With WC, we obtain for a 2D form of Bi2TaNbSe8 an energy of formation of -0.48 eV/atom. With RPBE, we obtain for MgCu2ZrC2 [P4/mmm] (remark: doubtful: it includes the strain energy of another functional's geometry) an energy of formation of 0.09 eV/atom. With r²SCAN, we obtain for GeSi2C2Sn [P3m1] an energy of formation of 0.44 eV/atom. Calculations on Cs2LiVS4 [Fddd] with PBE yield an energy of formation of -1.39 eV/atom. Calculations on a 2D form of In2Sb2Se3Te3 [Cm] (1 ML) with LDA (remark: doubtful: it includes the strain energy of another functional's geometry) yield an energy of formation of -0.23 eV/atom. With r²SCAN, we obtain for tin nitride [P31c] an energy of formation of 0.21 eV/atom. With LDA, we obtain for a sheet of NiBr2 [R-3m] (1 layer) (remark: doubtful: it includes the strain energy of another functional's geometry) an energy of formation of -0.54 eV/atom. With PBE, we obtain for half-Heusler MgPtSb an energy of formation of -0.71 eV/atom. Calculations on TaNi3 [Pmmn] with PBEsol yield an energy of formation of -0.38 eV/atom. Calculations on Ge5STe4 [Cm] with MACE-MPA-0 (machine-learned potential) yield an energy of formation of -0.12 eV/atom. With PET-OMAD-S (machine-learned potential), we obtain for InScN2 [P3m1] an energy of formation of -0.89 eV/atom. With SevenNet-l3i5 (machine-learned potential), we obtain for In2Sc3AlN6 [Cm] an energy of formation of -1.02 eV/atom. With rVV10, we obtain for a sheet of PbO [P4/nmm] (1 layer) an energy of formation of -1.13 eV/atom. With MS2, we obtain for Ni2PAs [P-6m2] (remark: doubtful: it includes the strain energy of another functional's geometry) an energy of formation of -0.31 eV/atom. With MACE-MPA-0+D3(BJ) (machine-learned potential), we obtain for bismoclite (bismuth oxychloride) an energy of formation of -1.55 eV/atom. In the lab, BiOCl (P4/nmm) shows a formation enthalpy of -371 kJ/mol (298 K). With rev-vdW-DF2, we obtain for a 2D form of Bi4Sb2Te9 (remark: doubtful: it includes the strain energy of another functional's geometry) an energy of formation of -0.11 eV/atom. With MS2, we obtain for CsNa2 [P63/mmc] (remark: doubtful: it includes the strain energy of another functional's geometry) an energy of formation of 0.01 eV/atom. Calculations on Pb3SeTe2 [I4/mmm] with LAK (remark: doubtful: it includes the strain energy of another functional's geometry) yield an energy of formation of -0.49 eV/atom. Calculations on Cd8SeSTe6 [Cm] with PET-OMAD-S (machine-learned potential) yield an energy of formation of -0.42 eV/atom. Calculations on antimony phosphate [P21/m] with r²SCAN (remark: doubtful: it includes the strain energy of another functional's geometry) yield an energy of formation of -2.08 eV/atom. With PET-OMat-S (machine-learned potential), we obtain for Sc3RuIr2P3 [Amm2] an energy of formation of -1.19 eV/atom. With PBE, we obtain for a 2D form of germanium diselenide [P-3m1] (1 ML) (remark: doubtful: it includes the strain energy of another functional's geometry) an energy of formation of -0.14 eV/atom. With MACE-MPA-0 (machine-learned potential), we obtain for DyLaRu6BC3 [P-6m2] an energy of formation of -0.15 eV/atom. Calculations on nickel selenide [P4/nmm] with optB86b-vdW (remark: doubtful: it includes the strain energy of another functional's geometry) yield an energy of formation of -0.22 eV/atom. In the lab, NiSe (phase not stated) shows a formation enthalpy of -14.1 kcal/mol (298 K). With r2SCAN+D3(BJ), we obtain for Bi4Se3Te3 [C2/m] an energy of formation of -0.34 eV/atom. With PET-OMat-S (machine-learned potential), we obtain for AlGa2As3 [P3m1] an energy of formation of -0.38 eV/atom. With PBE, we obtain for CaZn3Pd2 [Cmmm] an energy of formation of -0.54 eV/atom. With optB88-vdW, we obtain for hessite (silver telluride) (remark: doubtful: it includes the strain energy of another functional's geometry) an energy of formation of 0.01 eV/atom. Experiment gives Ag2Te (P21/c) a formation enthalpy of -36 kJ/mol (298.15 K). With MACE-MPA-0 (machine-learned potential), we obtain for Zr2TaTiSi8 [Cm] an energy of formation of -0.55 eV/atom. With PBE, we obtain for NbMoSi4 [Cmmm] an energy of formation of -0.47 eV/atom. With PBE, we obtain for HfTi3O8 [Immm] (remark: doubtful: it includes the strain energy of another functional's geometry) an energy of formation of -3.14 eV/atom. With rVV10, we obtain for Ge4STeSe2 [Pm] an energy of formation of -0.24 eV/atom.